1. Sr2NiGe (space group R3m), (11-20) surface, 8.4 Å film: HSE06 hybrid DFT (remark: doubtful: it includes the strain energy of another functional's geometry) surface energy γ 0.66 J/m^2
2. Sc2ZrO (space group Cmmm), (100) surface, 4.8 Å film: MACE-MPA-0 (machine-learned potential) surface energy γ 1.08 J/m^2
3. LuRb₃F₆ (space group No. 12), (010) face, slab thickness = 13.1 Å: DFT (PBEsol) surface energy γ 0.24 J/m^2
4. CdCrO₆I (space group No. 149), (11-20) face, slab thickness = 5.1 Å: HSE06 hybrid DFT (remark: not the ground state) surface energy γ 0.78 J/m^2
5. Au₈Pd₃ (space group No. 12), (100) face, slab thickness = 8.6 Å: PET-MAD-S 1.6 (machine-learned potential) surface energy γ 1.32 J/m^2